First-principles data

crystal; space group; system; method; distance from the B atom to its nearest neighbour, Te (charge +1) [Å]; displacement of the B atom from the lattice site (charge +1) [Å]
zinc-blende CdTe; F-43m; B on Cd's site; DFT-HSE06; 2.35; 0.03